We ran r2SCAN on an O atom (bonded to 1 In and 2 Ga; 2.99 Å from the defect) at an O vacancy (charge 0; the missing O was bonded to 1 In and 2 Ga; nearest metals Ga at 1.6 Å, In at 1.7 Å, Ga at 2.5 Å, Zn at 3.0 Å and Ga at 3.5 Å) in low-density non-crystalline InGaZnO4 (mass density 5.53 g/cm³) (remark: not checked against measurements; a learned potential made the glass; with the core hole its sign may differ) and found that its initial-state O 1s core-level binding energy shift relative to the O average in the defect-free film is 0.07 eV and its initial-state O 1s core-level binding energy shift relative to the same atom in the defect-free structure is 0.00 eV.